Calculated properties

Task: estimate the optB88-vdW//rev-vdW-DF2 result for SiFCH3(ads) → SiCH3(ads) + F(ads) on the Ru(0001) surface (remark: the same calculation in rev-vdW-DF2 missed its lab check).
Answer: barrier height from the adsorbed reactant to the transition state 0.84 eV